{"formula": "a-CaMgSi2O6", "case": "reaction Mg-O + H2O → Mg-OH + H-O of one molecule with one Mg-O bond, at one 2.01 Å bond picked as typical, with the attacked Mg bonded to 6 O, and the leaving O to 1 Si, 2 Mg and 1 Ca at angles of 100°, 110° and 126° to the bond", "xc": "r2SCAN+rVV10", "remark": "not checked against measurements; a learned potential made the glass; other bonds change too; the search is unsure in glasses with a metal", "energy of the pre-reaction complex relative to the gas-phase molecule and the bare glass [eV]": -0.03}
{"formula": "BPSG with an atomic ratio B:P:Si = 3:2:14 (modeled as Si28B6P4O75)", "case": "reaction B-O + NH3 → B-NH2 + H-O of one molecule with one B-O bond, single site chosen for a low-energy product: bond length 1.36 Å, B under attack bound to 3 O, departing O bound to 1 B and 1 Si with a bond angle of 149°", "xc": "r2SCAN+rVV10", "remark": "not checked against measurements; the glass is a bond-switching model", "energy of the pre-reaction complex relative to the gas-phase molecule and the bare glass [eV]": -0.95}
{"formula": "a-Zn2SiO4", "case": "reaction Si-O + HF → Si-F + H-O of one molecule with one Si-O bond, attack on Si with 4 O ligands, at one bond of length 1.64 Å selected for a low TS, leaving O attached to 1 Si and 2 Zn at 108° and 125° relative to the bond", "xc": "r2SCAN on r2SCAN+rVV10 geometries", "remark": "not checked against measurements; a learned potential made the glass; other bonds change too; the search is unsure in glasses with a metal; the molecule is no longer intact at the start; includes a lasting rearrangement of the glass", "energy of the pre-reaction complex relative to the gas-phase molecule and the bare glass [eV]": -0.79}
{"formula": "a-MgSiO3", "case": "reaction Si-O + H2O → Si-OH + H-O of one molecule with one Si-O bond, attack on the Si of one SiO4 unit, at a 1.71 Å bond selected for a low-lying product, leaving O shared by 2 Si and 1 Mg at 112° and 112° to that bond", "xc": "r2SCAN on r2SCAN+rVV10 geometries", "remark": "not checked against measurements; a learned potential made the glass; other bonds change too; the search is unsure in glasses with a metal; counted from a lower form of the glass", "energy of the pre-reaction complex relative to the gas-phase molecule and the bare glass [eV]": -0.30}
{"formula": "amorphous silicon nitride with excess silicon and 13 at.% incorporated H (SiN:H, simulated as Si52N56H16)", "case": "reaction Si-Si + HF → Si-F + H-Si of one molecule with one Si-Si bond, single reaction site chosen for low ETS, 2.6 Å bond, first shell of attacked Si: 2 N and 2 Si, of leaving Si: 1 N and 3 Si, θ at the leaving atom = 109°, 112° and 126° relative to the bond", "xc": "PBE0-D3(BJ) on r2SCAN+rVV10 geometries", "remark": "not checked against measurements; the glass is a bond-switching model", "energy of the pre-reaction complex relative to the gas-phase molecule and the bare glass [eV]": -0.65}
{"formula": "organosilica glass (SiCOH) with equimolar CH3 and Si (model composition Si22C22O33H66)", "case": "reaction Si-CH3 + NH3 → Si-NH2 + CH4 of one molecule with one Si-CH3 bond, single site chosen for a low-energy product: bond length 1.84 Å, Si under attack with 3 O and 1 C neighbors, departing C with 3 H and 1 Si neighbors and angles to the bond of 110°, 112° and 112°", "xc": "r2SCAN on r2SCAN+rVV10 geometries", "remark": "not checked against measurements; the glass is a bond-switching model", "energy of the pre-reaction complex relative to the gas-phase molecule and the bare glass [eV]": -0.11}
{"formula": "hydrogenated amorphous silicon nitride (SiN:H) with 20% H (modelled as Si44N62H26)", "case": "reaction Si-N + NH3 → Si-NH2 + H-N of one molecule with one Si-N bond, at one 1.75 Å bond picked as typical, with the attacked Si bonded to 4 N, and the leaving N to 3 Si at angles of 116° and 125° to the bond", "xc": "PBE0-D3(BJ) on r2SCAN+rVV10 geometries", "remark": "not checked against measurements; the glass is a bond-switching model", "energy of the pre-reaction complex relative to the gas-phase molecule and the bare glass [eV]": -0.31}
{"formula": "a-Hf2Si2O5N2", "case": "reaction Si-N + NH3 → Si-NH2 + H-N of one molecule with one Si-N bond, one representative 1.7 Å bond, attacked Si coordinated by 2 O and 2 N, leaving N by 3 Si at 122° and 123° to that bond", "xc": "PBE0-D3(BJ) on r2SCAN+rVV10 geometries", "remark": "not checked against measurements; a learned potential made the glass; other bonds change too; the search is unsure in glasses with a metal", "energy of the pre-reaction complex relative to the gas-phase molecule and the bare glass [eV]": -1.64}
{"formula": "hydrogenated amorphous silicon carbide (SiC:H) with 42% H (modelled as Si40C44H60)", "case": "reaction Si-CH3 + HF → Si-F + CH4 of one molecule with one Si-CH3 bond, at one 1.89 Å bond picked for a low product, with the attacked Si bonded to 4 C, and the leaving C to 3 H and 1 Si at angles of 104°, 109° and 122° to the bond", "xc": "r2SCAN+rVV10", "remark": "not checked against measurements; the glass is a bond-switching model", "energy of the pre-reaction complex relative to the gas-phase molecule and the bare glass [eV]": -0.45}
{"formula": "porous organosilicate glass (SiCOH) with two methyl groups to three Si (modelled as Si27C18O45H54)", "case": "reaction Si-CH3 + H2O → Si-OH + CH4 of one molecule with one Si-CH3 bond, at one 1.84 Å bond picked as typical, with the attacked Si bonded to 3 O and 1 C, and the leaving C to 3 H and 1 Si at angles of 111°, 111° and 112° to the bond", "xc": "PBE0-D3(BJ) on r2SCAN+rVV10 geometries", "remark": "not checked against measurements; the glass is a bond-switching model", "energy of the pre-reaction complex relative to the gas-phase molecule and the bare glass [eV]": -0.13}
{"formula": "amorphous Si44O66 (SiOₓ, x = 1.5)", "case": "reaction Si-Si + H2O → Si-OH + H-Si of one molecule with one Si-Si bond, at one 2.42 Å bond picked for a low transition state and for a low product, with the attacked Si bonded to 2 O and 2 Si, and the leaving Si to 2 O and 2 Si at angles of 102°, 111° and 117° to the bond", "xc": "r2SCAN+rVV10", "remark": "not checked against measurements; the glass is a bond-switching model", "energy of the pre-reaction complex relative to the gas-phase molecule and the bare glass [eV]": -0.38}
{"formula": "a-HfSiO4", "case": "reaction Si-O + H2O → Si-OH + H-O of one molecule with one Si-O bond, single typical site: bond length 1.62 Å, Si under attack with 4 O neighbors, departing O with 2 Si neighbors and a bond angle of 140°", "xc": "r2SCAN on r2SCAN+rVV10 geometries", "remark": "not checked against measurements; a learned potential made the glass; other bonds change too; the search is unsure in glasses with a metal", "energy of the pre-reaction complex relative to the gas-phase molecule and the bare glass [eV]": -1.05}
{"formula": "hydrogenated amorphous silicon carbonitride (SiCN:H) with 39% H (modelled as Si36N22C28H54)", "case": "reaction Si-N + H2S → Si-SH + H-N of one molecule with one Si-N bond, at one 1.73 Å bond picked as typical, with the attacked Si bonded to 2 N and 2 C, and the leaving N to 1 H and 2 Si at angles of 121° and 123° to the bond", "xc": "PBE0-D3(BJ) on r2SCAN+rVV10 geometries", "remark": "not checked against measurements; the glass is a bond-switching model", "energy of the pre-reaction complex relative to the gas-phase molecule and the bare glass [eV]": -0.42}
{"formula": "a-Al3O3N", "case": "reaction Al-N + H2O → Al-OH + H-N of one molecule with one Al-N bond, for cleavage of one typical Al–N bond of length 1.78 Å, Al center bound to 2 O and 2 N, departing N bound to 4 Al, angles at N of 94°, 110° and 116° to the bond", "xc": "rev-vdW-DF2 on r2SCAN+rVV10 geometries", "remark": "not checked against measurements; a learned potential made the glass; other bonds change too; the search is unsure in glasses with a metal", "energy of the pre-reaction complex relative to the gas-phase molecule and the bare glass [eV]": 0.49}
{"formula": "sp²-bonded a-BN", "case": "reaction B-N + H2 → B-H + H-N of one molecule with one B-N bond, attack at B 3-fold coordinated by N, leaving N 3-fold coordinated by B at 105° and 135° to the reacting bond, one 1.51 Å bond chosen for low TS and product energies", "xc": "rev-vdW-DF2 on r2SCAN+rVV10 geometries", "remark": "not checked against measurements; the glass is a bond-switching model", "energy of the pre-reaction complex relative to the gas-phase molecule and the bare glass [eV]": 0.13}
{"formula": "organosilicate glass (SiCOH) with CH3/Si = 1/3 (Si30C10O55H30 model)", "case": "reaction Si-CH3 + NH3 → Si-NH2 + CH4 of one molecule with one Si-CH3 bond, one representative site, d(Si–C) = 1.83 Å, attacked Si bound to 3 O + 1 C, leaving C to 3 H + 1 Si, ∠Si–C–X = 108°, 112°, 113°", "xc": "PBE0-D3(BJ) on r2SCAN+rVV10 geometries", "remark": "not checked against measurements; the glass is a bond-switching model", "energy of the pre-reaction complex relative to the gas-phase molecule and the bare glass [eV]": -0.24}
{"formula": "phosphosilicate glass (PSG) with P:Si = 1:8 (Si32P4O74 model)", "case": "reaction P-O + H2O → P-OH + H-O of one molecule with one P-O bond, one representative bond, r = 1.57 Å, attacked atom P (neighbors O ×4), leaving atom O (neighbors P ×1, Si ×1, bond angle 132°)", "xc": "r2SCAN+rVV10", "remark": "not checked against measurements; the glass is a bond-switching model", "energy of the pre-reaction complex relative to the gas-phase molecule and the bare glass [eV]": -0.68}
{"formula": "7 at.% F-doped silica glass (SiOF) modeled as Si36F8O68", "case": "reaction Si-F + H2O → Si-OH + HF of one molecule with one Si-F bond, single representative bond, r = 1.58 Å, attacked Si: r(Si-F) = 1.58 Å, r(Si-O) = 1.60/1.61/1.61 Å, leaving F: bound to 1 Si", "xc": "r2SCAN+rVV10", "remark": "not checked against measurements; the glass is a bond-switching model", "energy of the pre-reaction complex relative to the gas-phase molecule and the bare glass [eV]": -0.07}
{"formula": "amorphous GeS2", "case": "reaction S-S + HF → S-F + H-S of one molecule with one S-S bond, at one 2.05 Å bond picked for a low transition state and as typical, with the attacked S bonded to 1 S and 1 Ge, and the leaving S to 1 S and 1 Ge at an angle of 100° to the bond", "xc": "rev-vdW-DF2 on r2SCAN+rVV10 geometries", "remark": "not checked against measurements; a learned potential made the glass", "energy of the pre-reaction complex relative to the gas-phase molecule and the bare glass [eV]": -0.32}
{"formula": "amorphous Ta2O5", "case": "reaction Ta-O + HF → Ta-F + H-O of one molecule with one Ta-O bond, at one 2.07 Å bond picked as typical, with the attacked Ta bonded to 6 O, and the leaving O to 3 Ta at angles of 106° and 106° to the bond", "xc": "r2SCAN+rVV10", "remark": "not checked against measurements; a learned potential made the glass; the search is unsure in glasses with a metal", "energy of the pre-reaction complex relative to the gas-phase molecule and the bare glass [eV]": -0.29}
{"formula": "a-SiO2", "case": "reaction Si-O + NH3 → Si-NH2 + H-O of one molecule with one Si-O bond, attack at Si 4-fold coordinated by O, leaving O 2-fold coordinated by Si with a 157° bond angle, one 1.65 Å bond chosen for low TS and product energies", "xc": "rev-vdW-DF2 on r2SCAN+rVV10 geometries", "remark": "not checked against measurements; a learned potential made the glass", "energy of the pre-reaction complex relative to the gas-phase molecule and the bare glass [eV]": -0.21}
{"formula": "a-TiO2", "case": "reaction Ti-O + H2O → Ti-OH + H-O of one molecule with one Ti-O bond, one site picked for a low-lying product, d(Ti–O) = 1.82 Å, ∠Ti–O–Ti = 146°, attacked Ti bound to 5 O, leaving O to 2 Ti", "xc": "rev-vdW-DF2 on r2SCAN+rVV10 geometries", "remark": "not checked against measurements; a learned potential made the glass; other bonds change too; the search is unsure in glasses with a metal", "energy of the pre-reaction complex relative to the gas-phase molecule and the bare glass [eV]": 0.50}
{"formula": "amorphous SiOCN with 11% H (modelled as Si40O40N18C10H14)", "case": "reaction Si-N + HCl → Si-Cl + H-N of one molecule with one Si-N bond, at one 1.75 Å bond picked for a low product, with the attacked Si bonded to 2 O and 2 N, and the leaving N to 3 Si at angles of 125° and 126° to the bond", "xc": "r2SCAN on r2SCAN+rVV10 geometries", "remark": "not checked against measurements; the glass is a bond-switching model", "energy of the pre-reaction complex relative to the gas-phase molecule and the bare glass [eV]": -0.25}
{"formula": "OH-containing amorphous SiO2 (OH/Si molar ratio 1/6, cell composition Si36O75H6)", "case": "reaction Si-OH + HCl → Si-Cl + H2O of one molecule with one Si-OH bond, one representative site: d(Si–O) = 1.62 Å, ∠Si–O–H = 122°, attacked Si neighbors 4 O, leaving O neighbors 1 H + 1 Si", "xc": "r2SCAN+rVV10", "remark": "not checked against measurements; the glass is a bond-switching model", "energy of the pre-reaction complex relative to the gas-phase molecule and the bare glass [eV]": -0.40}
{"formula": "organosilicate glass (SiCOH) with 25% of the bridging O atoms replaced by CH2 (Si32C16O48H32 supercell)", "case": "reaction Si-C + HCl → Si-Cl + H-C of one molecule with one Si-C bond, one representative site, d(Si–C) = 1.85 Å, attacked Si bound to 2 O + 2 C, leaving C to 2 H + 2 Si, ∠Si–C–X = 110°, 110°, 111°", "xc": "PBE0-D3(BJ) on r2SCAN+rVV10 geometries", "remark": "not checked against measurements; the glass is a bond-switching model", "energy of the pre-reaction complex relative to the gas-phase molecule and the bare glass [eV]": -0.51}
{"formula": "H-containing amorphous SiBCN (8 at.% H, simulated as Si28B24N54C8H10)", "case": "reaction Si-C + H2 → Si-H + H-C of one molecule with one Si-C bond, one representative site, d(Si–C) = 1.96 Å, attacked Si bound to 3 N + 1 C, leaving C to 1 B + 3 Si, ∠Si–C–X = 80°, 108°, 134°", "xc": "rev-vdW-DF2 on r2SCAN+rVV10 geometries", "remark": "not checked against measurements; the glass is a bond-switching model; this glass's gap and easiest reactions may be those of defects", "energy of the pre-reaction complex relative to the gas-phase molecule and the bare glass [eV]": 2.52}
{"formula": "hydrogenated amorphous silicon, with 10% H (modelled as H12Si108)", "case": "reaction Si-H + H2 → Si-H + H2 of one molecule with one Si-H bond, at one 1.49 Å bond picked as typical, with the attacked Si bonded to 1 H and 3 Si, and the leaving H to 1 Si", "xc": "rev-vdW-DF2 on r2SCAN+rVV10 geometries", "remark": "not checked against measurements; a learned potential made the glass; some cells of the glass have a lower form", "energy of the pre-reaction complex relative to the gas-phase molecule and the bare glass [eV]": 0.23}
{"formula": "a-LaAlO3", "case": "reaction La-O + NH3 → La-NH2 + H-O of one molecule with one La-O bond, single typical site, bond length 2.59 Å, first shell of target La: 7 O, of leaving O: 1 Al and 3 La, angles to the bond at O: 92°, 99°, 102°", "xc": "r2SCAN+rVV10", "remark": "not checked against measurements; a learned potential made the glass; other bonds change too; the search is unsure in glasses with a metal", "energy of the pre-reaction complex relative to the gas-phase molecule and the bare glass [eV]": 0.23}
{"formula": "amorphous HfAl2O5", "case": "reaction Al-O + H2O → Al-OH + H-O of one molecule with one Al-O bond, at one 1.77 Å bond picked as typical, with the attacked Al bonded to 4 O, and the leaving O to 2 Al and 1 Hf at angles of 113° and 142° to the bond", "xc": "rev-vdW-DF2 on r2SCAN+rVV10 geometries", "remark": "not checked against measurements; a learned potential made the glass; other bonds change too; the search is unsure in glasses with a metal", "energy of the pre-reaction complex relative to the gas-phase molecule and the bare glass [eV]": 0.44}
{"formula": "a-InGaZnO4", "case": "reaction Zn-O + H2O → Zn-OH + H-O of one molecule with one Zn-O bond, for one 1.89 Å bond chosen as representative, with 4 O around the Zn under attack and 2 Ga plus 1 Zn around the leaving O, at 114° and 128° to the bond", "xc": "rev-vdW-DF2 on r2SCAN+rVV10 geometries", "remark": "not checked against measurements; a learned potential made the glass; other bonds change too; the search is unsure in glasses with a metal", "energy of the pre-reaction complex relative to the gas-phase molecule and the bare glass [eV]": 0.27}
{"formula": "a-ZrSiO4", "case": "reaction Si-O + H2O → Si-OH + H-O of one molecule with one Si-O bond, one representative bond, r = 1.58 Å, attacked atom Si (neighbors O ×4), leaving atom O (neighbors Si ×1, Zr ×1, bond angle 140°)", "xc": "r2SCAN+rVV10", "remark": "not checked against measurements; a learned potential made the glass; other bonds change too; the search is unsure in glasses with a metal", "energy of the pre-reaction complex relative to the gas-phase molecule and the bare glass [eV]": -1.04}
{"formula": "a-Si2N2O", "case": "reaction Si-O + H2 → Si-H + H-O of one molecule with one Si-O bond, for one 1.63 Å Si–O bond selected for low transition-state energy, attacked Si coordinated by 3 O and 1 N, leaving O by 2 Si, Si–O–Si angle 120°", "xc": "r2SCAN+rVV10", "remark": "not checked against measurements; a learned potential made the glass", "energy of the pre-reaction complex relative to the gas-phase molecule and the bare glass [eV]": -0.12}